Crystal & Symmetry & System & Theory & Result \\
\hline
WZ InP & - & - & r2SCAN+rVV10 & percent a-axis strain at 1% volumetric strain 0.34; percent change in lattice parameter c per 1% change in volume 0.32 \\
tetragonal chalcocite (Cu2S) & - & at a temperature of 300 K & DFT (r2SCAN) & frequency at 50% cumulative lattice thermal conductivity for 100 nm grains 43 1/cm; frequency at 90% cumulative lattice thermal conductivity for 100 nm grains 116 1/cm \\
YCo3Ga2 & P6/mmm & - & DFT (r2SCAN) & F_vib including zero-point energy at 50 K 31 meV/atom; F_vib including zero-point energy at 100 K 28 meV/atom; F_vib including zero-point energy at 200 K 10 meV/atom; F_vib including zero-point energy at 298 K -19 meV/atom; F_vib including zero-point energy at 600 K -150 meV/atom; F_vib including zero-point energy at 1000 K -384 meV/atom \\
monoclinic PtFeNa4O6 & C2 & at a temperature of 300 K & r2SCAN+U & κL,a 6.2 W/(m K); lattice thermal conductivity along the b axis 5.3 W/(m K); LTC along the c-axis 4.3 W/(m K) \\